DFT results

3C polytype of SiC (F-43m) with phosphorus substituting for 6.25% of the carbon at a dopant density of 3.0×10²¹ cm⁻³, neutral dopants on a regular lattice, r2SCAN cell of the dopant-free crystal, SOC off; LAK on r²SCAN geometries (remark: not checked against measurements); calculated undoped host band gap: 2.134 eV
(001)-oriented monoclinic HfO₂ after surface hydroxylation (7.6 × 10¹⁴ OH/cm² in bridging sites), reacted SiMe3Cl (split into C3H9Si (on O) and Cl (on Hf)), adsorbed at an areal density of 0.95/nm²; r²SCAN on r²SCAN+rVV10 geometries (remark: other products may be lower); E_vac(with adsorbate) − E_vac(without adsorbate): -0.14 eV
amorphous InGaZnO4 of low density (5.24 g/cm³), H atom (of a hydroxyl; nearest O at 0.968 and 2.52 Å; its O has Zn at 2.04 Å (which has 4 O), Zn at 2.18 Å (5 O), In at 2.24 Å (5 O)) at interstitial H (charge -1; as a hydroxyl; nearest metals Zn at 2.5 Å, In at 2.7 Å, Zn at 2.7 Å, Ga at 3.0 Å and Zn at 3.2 Å); HSE06 on r²SCAN geometries (remark: such values missed their lab check, which had only other elements; a learned potential made the glass; metals trap two of the electrons, and in HSE06 such forms are almost never as stable as charge +1; includes a lasting rearrangement of the glass); ²H quadrupole coupling constant C_Q: 0.303 MHz; quadrupolar asymmetry: 0.03
monoclinic SrPt₂As₂ (P2₁/c), crystal structure from r²SCAN, cell edges b, c, a in order of increasing length; HSE06 + Boltzmann transport with a constant relaxation time (remark: the same calculation in r2SCAN missed its lab check on Hall coefficients for a constant mean free path; a component's sign depends on the scattering that is assumed; so anisotropic that a polycrystal's value can lie far from the mean); ordinary Hall coefficient R0 in the weak-field limit at 295 K, averaged over directions (negative for electron-like carriers): 5.74 ×10⁻¹⁰ m³/C
diamond-cubic Ge (Fd-3m), diffusion of interstitial In, path: the lowest for long-range travel, charge +1; GGA-PBEsol (remark: a rival form or path lies close; the same calculation in r2SCAN missed its lab check); lowest eigenvalue of the saddle-point elastic dipole tensor relative to the orientation-averaged ground state (positive for lattice expansion): -3.9 eV; intermediate principal value of the saddle-point elastic dipole tensor relative to the orientation-averaged ground state (positive = expansive): 4.6 eV; largest eigenvalue of ΔPij = Pij(saddle) − ⟨Pij(ground state)⟩ averaged over orientations (positive for lattice expansion): 6.8 eV
Bi7Cu4S12 (C2/m), r2SCAN structure, axes b < c < a; LAK; constant-mean-free-path ρλ (harmonic mean over the three principal axes): 87.7 ×10⁻¹⁶ Ω m²
interstitially incorporated Na in amorphous Nb₂O₅, charge q = +1, EF − E_VBM = Eg/2, mean of the per-cell minimum-energy sites; HSE06 on r²SCAN geometries (remark: not checked against measurements; a learned potential made the glass); dissolution energy with respect to a free Na atom: -4.58 eV
amorphous indium gallium zinc oxide with an atomic ratio of In:Ga:Zn = 1:3:2, O atom (bonded to 1 In, 1 Ga and 1 Zn; 2.92 Å from the defect) at an O vacancy (charge +2; the missing O was bonded to 2 In, 1 Ga and 1 Zn; nearest metals In at 2.1 Å, Ga at 2.2 Å, Zn at 2.5 Å, Zn at 3.6 Å and In at 3.6 Å); LAK on r²SCAN geometries (remark: such values missed their lab check; a learned potential made the glass); ¹⁷O quadrupolar coupling constant C_Q: 3.50 MHz
F_i defect in amorphous In-Ga-Zn oxide, cation ratio In:Ga:Zn = 3:1:1, at a site where it rests at charge -1 as a fluoride ion, with F bonded to Ga at 1.95 Å, Zn at 2.12 Å, In at 2.25 Å, Fermi level at the conduction band minimum, against ½F2; HSE06 (relaxed in HSE06) (remark: a learned potential made the glass; not checked against measurements; one site in one model; includes a lasting rearrangement of the glass); E_f (q = -1): -2.93 eV
aqueous-phase hydrolysis of the W-O linkage by water in the WO₂(OH)-OWO₂OH cluster representing WO₃, +3 explicit H2O, pure H2O, hydrolysis; PBE0-D3(BJ)/SMD//B3LYP-D4 (remark: this method missed its lab check; the change with temperature is unreliable; the metal has fewer neighbors than in many solids, so may react far more easily than its film; the metal may hold too few waters; ωB97M-V's barriers on metals are below measured ones; forms with a further bridge, which can be much lower, were left out); base-10 logarithm of the per-bond Eyring rate (s⁻¹) in neat water at 80 °C: 7.6; base-10 logarithm of the per-bond Eyring rate (s⁻¹) in neat water at 160 °C: 8.4
SiF₂N(CH₃)₂ on tetragonal MoSi₂(112) with Si termination; rev-vdW-DF2; sum of net atomic Bader charges over the adsorbate: -0.46 e; ΔΦ upon adsorption (1 adsorbate per 1.24 nm²): -0.46 eV; wavenumber of the stiffest harmonic adsorbate mode: 3042 1/cm
MnCl2(10-14), reaction Mn* + Cl* + Hacac(g) → Mn(acac)* + HCl(g) at a top Mn atom (originally bonded to 5 Cl), 1.58 nm² cell; ωB97M-V//r²SCAN+rVV10 (remark: not checked against measurements); ΔE of ligand uptake: 0.09 eV
monoclinic MoAs₂ (C2/m), crystal structure from r²SCAN, cell edges b, c, a in order of increasing length; r²SCAN with spin–orbit coupling + Boltzmann transport with a constant mean free path (remark: the same calculation in r2SCAN missed its lab check; so anisotropic that a polycrystal's value can lie far from the mean); Hall carrier concentration nH at 295 K (from the magnitude of the mean RH): 2.87 ×10²² cm⁻³; 295 K Hall mobility per nm of MFP: 0.796 cm²/Vs
polar Pca2₁ ZrO₂ with cation-site Nb and anion-site N fractions of 3.12% and 1.56% respectively, zero stress, one Zr₃₁NbO₆₃N special quasirandom structure (SQS); HSE (remark: not checked against measurements); calculated band gap (counting any defect levels): 4.71 eV
Ruddlesden-Popper Sr2TiO4 with 1 Ca for Sr in 4 formula units, stress-free, space group Cm, the ideal Ruddlesden-Popper cell's axes a ≤ b; PBEsol on r²SCAN+rVV10 geometries (remark: not checked against measurements); a-axis Born effective charge averaged over the Sr atoms: 2.37 e; average Z*bb(Sr): 2.37 e; average dynamical effective charge of strontium in the c direction: 2.72 e; a-axis Born effective charge averaged over the Ca atoms: 2.38 e; average Z*bb(Ca): 2.36 e; average dynamical effective charge of calcium in the c direction: 2.68 e
Zr3Cu4Si2 (P-62m), r2SCAN structure; LAK; Fermi velocity averaged over the Fermi surface: 2.91 ×10⁵ m/s